Simulation summary

Compound; Symmetry; System; Theory; Remark; Result; observed
free-standing α-Al2O3(0001) thin film (corundum, R-3c, 8 cation layers); -; indexed on a 4.8 × 4.8 × 13.0 Å cell, with 2 HF taken up on each face per 20 Å² cell; one-shot HSE06 on r²SCAN+rVV10 orbitals and geometries; not checked against measurements; "surface energy γ (mean of both faces, relative to the crystal and free HF at 0 K) -0.74 J m⁻²; 0 K formation energy E_f relative to bulk corundum (R-3c) and HF(g) -113.2 meV per cation; [E(slab + n HF) − E(bare slab) − n E(HF)]/n -1.516 eV"; -
unsupported (100) nanosheet comprising 6 cationic layers of antipolar Pbca-HfO2; -; indexed on a 10.0 × 5.2 × 5.0 Å cell, with 2 NH3 taken up on each face per 26 Å² cell; PBEsol on r²SCAN+rVV10 geometries; not checked against measurements; "surface energy γ (mean of both faces, relative to the crystal and free NH3 at 0 K) 0.57 J m⁻²; ΔE vs. bulk m-phase (P21/c) and free NH3 at 0 K 197.2 meV per cation; energy of the parent bulk crystal relative to the bulk monoclinic (P21/c) phase 42.3 meV per cation; [E(slab + n NH3) − E(bare slab) − n E(NH3)]/n -1.134 eV"; -
a free-standing (100) film of 6 cation layers cut from monoclinic (P21/c) ZrO2; -; with 1 × (O replaced by 2 Cl) on each face per 28 Å² cell; LDA on r²SCAN+rVV10 geometries; not checked against measurements; "surface energy γ (mean of both faces, relative to the crystal and free HCl and H2O at 0 K) 0.86 J m⁻²; energy with respect to the bulk monoclinic (P21/c) phase and isolated HCl and H2O molecules at 0 K 247.3 meV per cation; ΔE per O → 2 Cl exchange vs. the bare slab (HCl in, H2O out, negative if favorable) -1.659 eV; magnitude of the vacuum-level step across the film 0.00 eV"; -
Mo3Al; Pm-3n; (211) surface, outer planes as cut: Mo2/Mo2/Al2Mo2/Mo2 at depths of 0.0/1.0/1.5/2.0 Å; optB88-vdW//rev-vdW-DF2; not checked against measurements; surface energy γ (at mid-range chemical potentials) 3.29 J m⁻²; -
a free-standing (112) film of 6 cation layers cut from anatase (I41/amd) TiO2; -; with 1 × (O replaced by 2 F) on each face per 29 Å² cell; r²SCAN+rVV10; not checked against measurements; "surface energy γ (mean of both faces, relative to the crystal and free HF and H2O at 0 K) 0.24 J m⁻²; ΔE per O → 2 F exchange vs. the bare slab (HF in, H2O out, negative if favorable) -1.719 eV; magnitude of the vacuum-level step across the film 0.01 eV; ionization energy shift with respect to the bare film (referenced to the bulk band edge, average of both faces) 0.61 eV"; -
AlCu(310) surface; C2/m; outer planes as cut: Cu/Al2/Al/Cu at depths of 0.0/0.4/0.5/0.9 Å, axes: 12.1 × 4.1 × 6.9 Å; rev-vdW-DF2; not checked against measurements; "surface energy γ (at mid-range chemical potentials) 1.55 J m⁻²; surface energy γ (Al-poor limit) 1.56 J m⁻²; surface energy γ (Al-rich limit) 1.53 J m⁻²"; -
β-Ga2O3(100) slab in vacuum (6 cation layers, bulk space group C2/m); -; indexed on a 12.2 × 3.0 × 5.8 Å cell, at -2% biaxial strain, bare; one-shot HSE06 on r²SCAN+rVV10 orbitals and geometries; not checked against measurements; "surface energy γ (mean of both faces, relative to the equally strained crystal) 0.46 J m⁻²; energy relative to the bulk β (C2/m) phase without strain 98.9 meV per cation; energy of the equally strained crystal that it was cut from relative to the bulk β (C2/m) phase without strain 17.8 meV per cation"; -
Rh2Si(012) surface; Pnma; outer planes as cut: Rh/Rh/Rh/Rh at depths of 0.0/0.1/0.7/0.8 Å, axes: 5.5 × 3.9 × 7.4 Å; r²SCAN+rVV10//rev-vdW-DF2; not checked against measurements; surface energy γ (at mid-range chemical potentials) 2.93 J m⁻²; -
NiSi2(221) surface; -; fluorite structure, unreconstructed, terrace ending in a whole Si-Ni-Si layer, vicinal to (111), lowest-energy edge termination in PBEsol at midway chemical potentials, whose least coordinated atom is Ni with 6 neighbours, stoichiometric; LDA on rescaled PBEsol geometries; not checked against measurements; surface energy γ 1.38 J m⁻²; -
CoSi(301) surface; P2_13; outer planes as cut: Co/Si/Si/Si2 at depths of 0.0/0.3/0.4/0.6 Å; RPBE//rev-vdW-DF2; not checked against measurements; surface energy γ (at mid-range chemical potentials) 2.09 J m⁻²; -
free-standing rutile (P42/mnm) GeO2(001) slab with 10 cation layers; -; bare; LDA on r²SCAN+rVV10 geometries; not checked against measurements; "surface energy γ (mean of both faces) 2.50 J m⁻²; energy with the rutile-structured bulk (P42/mnm) taken as zero 605.8 meV per cation; magnitude of the vacuum-level step across the film 0.01 eV"; -
Ta(210) surface; Im-3m; unreconstructed, vicinal to (110); r²SCAN+rVV10 on rescaled PBEsol geometries; not checked against measurements; surface energy γ 2.99 J m⁻²; Ta (bcc, Im-3m): mean surface energy = 2.8 J/m²
freestanding MgO thin film with (100) surfaces and 8 cation layers derived from the Fm-3m rocksalt structure; -; 2×2 cell, with 1 NH3 taken up on each face per 35 Å² cell; one-shot HSE06 on r²SCAN+rVV10 orbitals and geometries; not checked against measurements; "surface energy γ (mean of both faces, relative to the crystal and free NH3 at 0 K) 0.81 J m⁻²; energy relative to the bulk rock salt (Fm-3m) phase and free NH3 at 0 K 110.8 meV per cation; [E(slab + n NH3) − E(bare slab) − n E(NH3)]/n -0.372 eV"; -
Rh(335) surface; Fm-3m; unreconstructed, vicinal to (111); LDA on rescaled PBEsol geometries; not checked against measurements; surface energy γ 2.95 J m⁻²; -
Ni2Si(100) surface; Pnma; outer planes as cut: Ni/Ni/Ni/Si at depths of 0.0/0.4/1.1/1.3 Å, axes: 5.0 × 3.7 × 7.0 Å; RPBE//rev-vdW-DF2; not checked against measurements; surface energy γ (at mid-range chemical potentials) 1.75 J m⁻²; -
unsupported (100) nanosheet comprising 6 cationic layers of antipolar Pbca-Hf0.5Zr0.5O2; -; indexed on a 10.0 × 5.2 × 5.1 Å cell, Hf and Zr in alternate planes, with 1 × (O replaced by 2 F) on each face per 27 Å² cell; r²SCAN+rVV10; not checked against measurements; "surface energy γ (mean of both faces, relative to the crystal and free HF and H2O at 0 K) 0.58 J m⁻²; energy with respect to the bulk monoclinic (P21/c) phase and isolated HF and H2O molecules at 0 K 182.5 meV per cation; energy of the parent bulk crystal relative to the bulk monoclinic (P21/c) phase 21.6 meV per cation; ΔE per O → 2 F exchange vs. the bare slab (HF in, H2O out, negative if favorable) -2.733 eV; magnitude of the vacuum-level step across the film 0.00 eV; ionization energy shift with respect to the bare film (referenced to the bulk band edge, average of both faces) 1.18 eV"; -